Calculated properties

| Formula | Space group | Theory | Result |
|---|---|---|---|
| monoclinic ordered BeBr1.5Cl0.5 | Cm, monoclinic | r²SCAN+D3(BJ) | density 3.193 g/cm3; mean nearest-neighbor separation 2.107 Å; a 11.64 Å; b-axis length 5.441 Å; cell parameter along the c axis 5.439 Å; angle between the a and c axes of the conventional cell 117.7 degrees |
| orthorhombic Ta2VMn3Sn2 | Amm2, orthorhombic | PBEsol | density 10.92 g/cm3; mean nearest-neighbor separation 2.631 Å; a 4.494 Å; b-axis length 5.580 Å; cell parameter along the c axis 9.883 Å; average distance between V and its 12 nearest neighbours 2.775 Å |
| trigonal Fe3Co3Ni2Pd | P31m, trigonal | PBEsol | density 9.342 g/cm3; mean nearest-neighbor separation 2.475 Å; a 4.339 Å; cell parameter along the c axis 6.193 Å; average distance between Pd and its 12 nearest neighbours 2.528 Å; average distance between Ni and its 12 nearest neighbours 2.517 Å |
| trigonal SrBaPbF6 | P3m1, trigonal | PBEsol | density 5.783 g/cm3; mean nearest-neighbor separation 2.523 Å; a 4.203 Å; cell parameter along the c axis 10.25 Å; average distance between Ba and its 8 nearest neighbours 2.626 Å; average distance between Pb and its 8 nearest neighbours 2.560 Å |
| Bi4Sb4S6TeSe5 | Pm | PBE+D3(BJ) | density 6.427 g/cm3; mean nearest-neighbor separation 2.791 Å; a 6.989 Å; b-axis length 4.034 Å; cell parameter along the c axis 18.82 Å; angle between the a and c axes of the conventional cell 97.16 degrees |
| monoclinic ScIn2Al2GaN6 | Cm, monoclinic | PBE | density 5.071 g/cm3; mean nearest-neighbor separation 1.985 Å; a 12.26 Å; b-axis length 3.343 Å; cell parameter along the c axis 7.957 Å; angle between the a and c axes of the conventional cell 104.5 degrees |
| tetragonal ordered Hf0.5Zr0.25Ti0.25O2 | P-42m, tetragonal | PBEsol | density 8.151 g/cm3; mean nearest-neighbor separation 1.989 Å; a 5.024 Å; cell parameter along the c axis 5.037 Å; average distance between Zr and its 8 nearest neighbours 2.202 Å; average distance between Ti and its 8 nearest neighbours 2.201 Å |
| tetragonal ordered PbTe0.5S0.5 | P4/mmm, tetragonal | PBEsol | density 7.996 g/cm3; mean nearest-neighbor separation 3.098 Å; average distance between S and its 6 nearest neighbours 3.100 Å; average distance between Te and its 6 nearest neighbours 3.100 Å |